Mg3Cu2Sn3 (P3m1) | r2SCAN meta-GGA | least plasma energy over polarisations: 3.65 eV | share of sunlight that a flat surface absorbs: 30 % | plasmonic quality −ε1/ε2 at 633 nm: 1.60 | reflectance at 633 nm: 72 % | transmittance of daylight through a film 10 nm thick: 60 % | contrast of the reflectance between polarisations at 633 nm: 7 points